crystal, case, theory, remark, ¹⁷O QCC (C_Q) [MHz], ηQ
am-InGaZnO4, "O atom (bonded to 1 In, 1 Ga and 2 Zn at 1.92 to 2.18 Å), defect-free, quenched sample 8", r2SCAN, such values missed their lab check; a learned potential made the glass, 3.22, 0.29